{"compound": "Y2NiZnSi2", "space_group": "Pmm2", "system": "at 2.5 GPa", "method": "PBEsol+DMFT", "maximum dynamically screened moment of a d shell in the paramagnetic state [μ_B]": 0.058, "maximum short-time (τ = 0) d-shell moment [μ_B]": 0.990, "m*/m_band": 1.066}
{"compound": "CaRh2GaSi", "space_group": "I4mm, no. 107", "method": "r2SCAN", "lattice parameter along the a axis [Å]": 4.150, "lattice constant c [Å]": 10.08, "D_calc [g/cm3]": 6.573, "average nearest-neighbour interatomic distance [Å]": 2.538, "minimum distance from Rh to its nearest neighbors [Å]": 2.342, "longest center-to-vertex distance in the Rh coordination polyhedron [Å]": 2.474}
{"compound": "Zr4Nb3VW4", "space_group": "P2/m, no. 10", "method": "PET-OMAD-S (machine-learned potential)", "bulk modulus K [GPa]": 166}
{"compound": "W2P", "space_group": "I4/mcm, no. 140", "system": "keeping the W2B lattice", "method": "HSE06", "remark": "without LO-TO splitting", "highest-frequency Γ mode without LO–TO splitting [1/cm]": 519}
{"compound": "InAlP2", "space_group": "I-42d", "method": "r2SCAN", "atomic volume [A^3/atom]": 23}
{"compound": "AlB3N4", "space_group": "P-43m, no. 215", "system": "-1.5% strain applied along the [111] axis", "method": "HSE06", "computed minimum direct band gap [eV]": 4.940}
{"compound": "BaSrAu4Ag2Zn4", "space_group": "C2/m, no. 12", "system": "pressurized to 6 GPa", "method": "PET-OMAD-S (machine-learned potential)", "atomic volume [A^3/atom]": 19}
{"compound": "AuAlSe2", "space_group": "Pccm", "method": "rVV10", "atomic volume [A^3/atom]": 26}